Cs₂LiBiBr₆ (No. 123), fixed Cs₂LiBiI₆ cell
functional: PBEsol
lowest ω_opt(Γ) (< 0 if imaginary): -157.0 cm⁻¹

ordered In₀.₂₅Ga₀.₂₅Al₀.₅P (No. 160), (0001) biaxial strain, ε = -2%
functional: PET-OMAD-S (machine-learned potential)
lowest ω_opt(Γ) (< 0 if imaginary): 48.56 cm⁻¹

SiPBr (Ima2)
functional: PBE+D3(BJ)
lowest ω_opt(Γ) (< 0 if imaginary): 79.70 cm⁻¹

KI (Fm-3m), -1.5% uniaxial strain along [110]
functional: PBEsol
lowest ω_opt(Γ) (< 0 if imaginary): 98.37 cm⁻¹
mean electronic dielectric constant ε∞: 2.957
directionally averaged long-wavelength refractive index: 1.720
observed: unstrained KI (Fm-3m): refractive index 1.62 (at 10600 nm); unstrained KI (rock-salt, Fm-3m): electronic permittivity 2.69 (square of optical refractive index)

Y₂InN₃ (No. 139)
functional: LDA
lowest ω_opt(Γ) (< 0 if imaginary): 103.1 cm⁻¹

Sn₃STe₂ (No. 164), ε = +2% along [0001], all other strain components zero
functional: SevenNet-0 (machine-learned potential)
lowest ω_opt(Γ) (< 0 if imaginary): -65.83 cm⁻¹

SrSnTi2S6 (P4/mmm)
functional: MACE-MPA-0 (machine-learned potential)
lowest ω_opt(Γ) (< 0 if imaginary): -134.8 cm⁻¹

CaF2-type cobalt disilicide
functional: PBE
lowest ω_opt(Γ) (< 0 if imaginary): 329.9 cm⁻¹

molybdenum(IV) sulfide, two-dimensional (2D) nanosheet, under an in-plane biaxial strain of -0.8%
functional: PBEsol
lowest ω_opt(Γ) (< 0 if imaginary): 287.4 cm⁻¹

Ta₂ZnSn (No. 47)
functional: PBE
lowest ω_opt(Γ) (< 0 if imaginary): -44.46 cm⁻¹

BaAl2SnO6 (P4/mmm)
functional: rigid-ion Morse (force field)
lowest ω_opt(Γ) (< 0 if imaginary): -140.8 cm⁻¹

LiNiO2 (P4/mmm)
functional: SevenNet-0 (machine-learned potential)
lowest ω_opt(Γ) (< 0 if imaginary): 154.8 cm⁻¹